Calculated properties

According to PBEsol, Mg3HgSTe3 (#156) has a cell length a of 4.454 Å, a lattice parameter c of 14.32 Å, a density of 4.646 g/cm3, an average nearest-neighbour interatomic distance of 2.659 Å and a shortest interatomic distance of 2.427 Å.

At the PBEsol level, a (110)-cut slab of MgSc2Al (around 7 Å in thickness) shows a cell length a of 4.856 Å, a lattice parameter b of 6.868 Å, an average nearest-neighbour interatomic distance of 2.927 Å and a vertical height h between the lowest and highest atoms of 5.450 Å.

According to PBE+D3(BJ), a phosphorus atom occupying a selenium lattice site in WSSe (#187) (1 of 8 replaced) has a cell length a of 3.216 Å, a lattice parameter c of 12.30 Å, a mean dopant–neighbour distance over the 3 closest atoms of 2.397 Å and a change in cell volume per atom of -1.192 %.

According to r2SCAN+rVV10, a chlorine atom occupying a tellurium lattice site (next to 6 Ge) in ScGe2SbTe5 (#156) (with 5% chlorine) has a cell length a of 4.204 Å, a lattice parameter c of 17.11 Å, a mean dopant–neighbour distance over the 6 closest atoms of 3.035 Å and a change in cell volume per atom of 0.114 %.

At the PBE level, Bi substituting for Te in MnTe2 (Pa-3) (12.5% Bi) shows a cell length a of 6.732 Å, a mean dopant–neighbour distance over the 3 closest atoms of 2.883 Å and a change in cell volume per atom of 2.314 %.

At the PBE+D3(BJ) level, Br substituting for S (next to 3 Sb) in SbNbS4 (P-6m2) (1 in 16) shows a cell length a of 3.430 Å, a lattice parameter c of 12.31 Å, a mean dopant–neighbour distance over the 3 closest atoms of 2.946 Å and a change in cell volume per atom of 3.732 %.

At the PBE+D3(BJ) level, a phosphorus atom occupying a selenium lattice site (site 1 of 2) in Mo2SSe2Te (#156) (1 of 8 replaced) shows a cell length a of 3.294 Å, a lattice parameter c of 12.67 Å, a mean dopant–neighbour distance over the 3 closest atoms of 2.383 Å and a change in cell volume per atom of -1.267 %.

According to PBEsol, a chlorine atom occupying an oxygen lattice site in Y2CO (#166) (1 of 7 replaced) has a cell length a of 3.524 Å, a lattice parameter c of 17.13 Å, a mean dopant–neighbour distance over the 6 closest atoms of 2.659 Å and a change in cell volume per atom of 3.130 %.